formula & symmetry & case & method & remark & result \\
\hline
wurtzite-derived Mg₂SbN₃ & #36 & uniaxially strained by -2.4% along [001] & r2SCANh & - & computed smallest direct gap 2.619 eV \\
Sc2InSe & R-3m & - & GGA-PBEsol & - & formation energy -1.05 eV/atom \\
Zr₃FeRh₂ & #123 & - & SevenNet-0 (machine-learned potential) & doubtful: it relaxed to a cell whose proportions differ from the given one's by over 8% & elastic constant C44 31.93 GPa; Poisson's ratio (Hill average) 0.429; longitudinal speed of sound in a polycrystal 4.721 km/s; transverse speed of sound in a polycrystal 1.668 km/s; elastic Debye temperature 218.6 K \\
Ba₂LaNbO₆ & #148 & - & MN15 & - & computed smallest direct gap 6.425 eV \\
Ti₄RuPd & #123 & -2% equibiaxial strain in (001) & HSE & - & volume 15.1 Å³/atom \\
Fr₂CuAgTiS₄ & #21 & uniaxially strained by -1% along [010] & r²SCAN & - & volume 27.4 Å³/atom \\
Zr₂InC MAX phase & #194 & - & r²SCAN & - & density of states within about 0.2 eV of the Fermi level 0.259 states/eV per atom \\
LaAl2GaN4 & Pmm2 & - & HSE & - & computed band gap 1.95 eV \\